Simulation summary

| Crystal | Space group | Case | Theory | Result |
|---|---|---|---|---|
| Co-Ni-Al compound CoNiAl<sub>2</sub> | P4/mmm | Pt substitutional on Co (Pt<sub>Co</sub>), Pt doping level: 12.5% | GGA-PBEsol | D(E) averaged from about 0.4 eV below to about 0.4 eV above E<sub>F</sub> 0.545 states/eV per atom |
| BaAl4 | I4/mmm | Si substituting for Al (4-fold site), 3.12% Si | vdW-DF-cx | D(E) averaged from about 0.4 eV below to about 0.4 eV above E<sub>F</sub> 0.290 states/eV per atom |
| 1T-S<sub>2</sub>Ta | - | P substitutional on S (P<sub>S</sub>), 1 out of 18 | optB88-vdW | D(E) averaged from about 0.4 eV below to about 0.4 eV above E<sub>F</sub> 0.435 states/eV per atom |
| nickel manganese selenide Ni<sub>6</sub>MnSe<sub>8</sub> | Fm-3m | neutral Se vacancy (V<sub>Se</sub>) (6-fold site), supercell of 30 atoms | GGA-PBE | D(E) averaged from about 0.4 eV below to about 0.4 eV above E<sub>F</sub> 0.772 states/eV per atom; spin polarization near the Fermi level 1.82 %; largest on-site spin moment 2.809 μ_B |
| BAlAsSb | Cm | - | rVV10 | D(E) averaged from about 0.4 eV below to about 0.4 eV above E<sub>F</sub> 0.085 states/eV per atom |
| Hf6CN3 | Pm | - | GGA-PBEsol | D(E) averaged from about 0.4 eV below to about 0.4 eV above E<sub>F</sub> 0.458 states/eV per atom |
| CSi<sub>2</sub> | P-3m1 | - | SCAN | D(E) averaged from about 0.4 eV below to about 0.4 eV above E<sub>F</sub> 0.202 states/eV per atom |
| titanium molybdenum nitride TiMoN | C2/c | C substitutional on N (C<sub>N</sub>), 1 out of 10 | r²SCAN | D(E) averaged from about 0.4 eV below to about 0.4 eV above E<sub>F</sub> 0.556 states/eV per atom |
| iron carbide Fe<sub>3</sub>C | Pnma | B substitutional on C (B<sub>C</sub>), B doping level: 12.5% | r²SCAN | D(E) averaged from about 0.4 eV below to about 0.4 eV above E<sub>F</sub> 0.566 states/eV per atom; spin polarization near the Fermi level -40.52 %; net spin magnetic moment per cell 56.12 μ_B; largest on-site spin moment 2.561 μ_B |
| CN<sub>2</sub>Ta<sub>3</sub> | Imm2 | Si substitutional on C (Si<sub>C</sub>) (site 2 of 2), Si doping level: 16.7% | GGA-PBEsol | D(E) averaged from about 0.4 eV below to about 0.4 eV above E<sub>F</sub> 0.410 states/eV per atom |
| ReMo3S8 | - | sheet | PBE+SOC | D(E) averaged from about 0.4 eV below to about 0.4 eV above E<sub>F</sub> 0.297 states/eV per atom |
| Ru-Al compound Ru<sub>3</sub>Al | Fm-3m | - | r²SCAN | D(E) averaged from about 0.4 eV below to about 0.4 eV above E<sub>F</sub> 1.106 states/eV per atom |